DFT results

CoNiB2 [P4/mmm, No. 123] was studied in LDA (remark: doubtful: it includes the strain energy of another functional's geometry), where its formation energy equals -0.07 eV per atom. CoNi3Al8 [P4/mmm, No. 123] was studied in SevenNet-l3i5 (machine-learned potential), where its formation energy equals -0.42 eV per atom. Within PBE+U, MnV2As2O10 [Fdd2] is found to have a formation energy of -2.03 eV per atom. CrB4 [Pnnm, No. 58] was studied in r²SCAN, where its formation energy equals -0.26 eV per atom. TaNO [C2/m] was studied in r²SCAN, where its formation energy equals -2.16 eV per atom. CaHfAsBr [Pmm2, No. 25] was studied in r²SCAN (remark: doubtful: it includes the strain energy of another functional's geometry), where its formation energy equals -0.86 eV per atom. HfZr3O8 [Cm] was studied in GGA-PBEsol, where its formation energy equals -3.46 eV per atom. Rb2PtC2 [P-3m1, No. 164] was studied in GGA-PBE, where its formation energy equals -0.13 eV per atom.